With r2SCAN meta-GGA, we obtain for In3P2As (I-4m2) a cell length a of 4.226 Å, a lattice constant c of 17.90 Å, a density of 5.000 g/cc, a mean nearest-neighbour (NN) spacing of 2.577 Å, a minimum first-shell distance around As of 2.624 Å and a distance from arsenic to the furthest atom in its first coordination sphere of 2.624 Å.